Calculated properties

| Compound | Symmetry | Case | Functional | Remark | Result |
|---|---|---|---|---|---|
| NdPtSi | I41md | (112) surface | PET-MAD, on structures that it relaxed and DFT didn't | on the Si side of (112), nearest to Si | barrier to splitting gaseous N2 by a learned potential, which relaxed the structures 0.88 eV; barrier to splitting adsorbed N2 by a learned potential, which relaxed the structures 1.33 eV; transition-state energy for splitting N2 by a learned potential, which relaxed the structures 0.88 eV; energy of N2's fragments side by side by a learned potential, which relaxed the structures -0.60 eV |
| GdRu2P2 | I4/mmm | (001) surface | PET-MAD (on structures that it relaxed, not DFT) | - | barrier to splitting gaseous N2 by a learned potential, which relaxed the structures 1.02 eV; barrier to splitting adsorbed N2 by a learned potential, which relaxed the structures 1.98 eV |
| LiMgHfPd | P4/nmm | (001) surface | PET-MAD (on structures that it relaxed, not DFT) | - | barrier to splitting gaseous N2 by a learned potential, which relaxed the structures 0.11 eV; barrier to splitting adsorbed N2 by a learned potential, which relaxed the structures 1.47 eV |
| LiZr2Os3Si3 | Amm2 | (131) surface | PET-MAD, on structures that it relaxed and DFT didn't | on the Si side of (131), with the saddle 0.21 eV below the gas | barrier to splitting gaseous N2 by a learned potential, which relaxed the structures 0.00 eV |
| ThRhSbP | P4/nmm | (101) surface | PET-MAD, on structures that it relaxed and DFT didn't | on (101), nearest to Rh and Sb | barrier to splitting gaseous N2 by a learned potential, which relaxed the structures 0.98 eV; barrier to splitting adsorbed N2 by a learned potential, which relaxed the structures 1.56 eV; transition-state energy for splitting N2 by a learned potential, which relaxed the structures 0.98 eV |
| DyScNi4 | F-43m | (100) surface | PET-MAD (on structures that it relaxed, not DFT) | - | barrier to splitting gaseous N2 by a learned potential, which relaxed the structures 0.00 eV; barrier to splitting adsorbed N2 by a learned potential, which relaxed the structures 1.24 eV |
| NbRuAs | Pnma | (210) surface | PET-MAD (on structures that it relaxed, not DFT) | - | barrier to splitting gaseous N2 by a learned potential, which relaxed the structures 0.84 eV; barrier to splitting adsorbed N2 by a learned potential, which relaxed the structures 1.58 eV |